Calculated properties

a learned potential, in random cells that it relaxed and DFT didn't run on GdTiTaO6 in Pna21, pair: Ta Ti finished: chemical ordering energy from an ML potential on its own optimized structures, without DFT reoptimization = 7 meV/atom